DFT results

(101) surface of α-cristobalite SiO2 with a single-silanol density of 4.9 nm⁻², etch step (*O)3SiF + H2O(g) → (*O)2SiF(OH) + *OH (H2O breaking the Si-O back bond; biaxially strained by +2%), cell area 1.70 nm²
functional: transition-state theory on RPBE//r2SCAN+rVV10
remark: r2SCAN+rVV10 missed its lab check on barriers; a higher saddle may lie on the way
log10(r/s⁻¹) for barrier crossing per vacant site from the gas at 1 Torr and 25 °C: -22.5
log10(r/s⁻¹) for barrier crossing per vacant site from the gas at 1 Torr and 250 °C: -12.0
log10(r/s⁻¹) for barrier crossing per vacant site from the gas at 1 Torr and 600 °C: -6.2
log10 of the forward rate constant (s⁻¹) at 25 °C, starting from the adsorbed reactant: -16.6
log10 of the forward rate constant (s⁻¹) at 250 °C, starting from the adsorbed reactant: -4.1
log10 of the forward rate constant (s⁻¹) at 600 °C, starting from the adsorbed reactant: 2.5